Compound & Space group & System & Method & Net spin on all the Be atoms [electrons] & Net spin on all the O atoms [electrons] & Net spin on all the Si atoms [electrons] \\
\hline
α-quartz SiO2 & P3221 & Be on Si's site, charge -1, spin 1/2, about C1 symmetry & DD-PBE0 on HSE06 geometries & -0.01 & 1.01 & 0.00 \\